DFT results

formula	symmetry	case	theory	result
ordered SnS0.5Te0.25Se0.25	-	sheet	SevenNet-l3i5 (machine-learned potential)	formation energy from the elements -0.31 eV atom⁻¹
norsethite BaMgC2O6	R-3m	(11-20) face, 5.0 Å thick	r²SCAN	surface energy γ 0.88 J m⁻²
Y4TaSbNb2O16	C2	-	SevenNet-0 (machine-learned potential)	K_0 138 GPa
ordered In0.5Al0.5Sb	P3m1	(11-20) face, 6.7 Å thick	HSE06@PBE	electron affinity 4.26 eV